Computed values

With r2SCAN ΔSCF, we obtain for an O atom (neighbours Ga at 1.82 Å (which has 4 O), Zn at 1.91 Å (4 O), In at 2.17 Å (5 O); 2.77 Å from the defect) at interstitial H (charge -1; as H on metal; nearest metals In at 1.8 Å, Zn at 1.9 Å, Zn at 2.5 Å, Zn at 3.0 Å and Zn at 3.0 Å) in amorphous indium gallium zinc oxide with an atomic ratio of In:Ga:Zn = 1:3:6 (remark: not checked against measurements; a learned potential made the glass; usually not the lowest form at this charge; without the cell's charged background, about 0.2 eV higher per unit of positive charge) an O 1s core-level shift (CLS) from the mean O binding energy in the pristine film of -0.38 eV. With HSE, we obtain for Si on Ga's site next to Si on Ga's site in zinc-blende GaP [F-43m] (in its lowest form at each charge) (remark: the pair may not be bound; not checked against measurements) a relaxation volume (charge state +2, electron reservoir at the VBM) of -5.5 Å3, a defect relaxation volume in charge state +2 at EF = E_CBM of -11.9 Å3, a (dE_f/dε_∥)_min over orientations, (001) biaxial strain, tension positive, q = +2, EF = E_VBM of 32 meV/%, an upper bound over defect orientations of the formation energy change per unit tensile biaxial strain in the (001) plane, charge +2, Fermi level at VBM of 39 meV/%, a rate of change of the formation energy with uniaxial-stress tensile strain along [110], q = +2, Fermi energy at the valence band edge, lowest value over orientations of 16 meV/% and a strain coefficient of the formation energy (tension positive) for uniaxial loading along [110] with free lateral relaxation, most positive over orientations, charge +2, Fermi level at EV of 20 meV/%.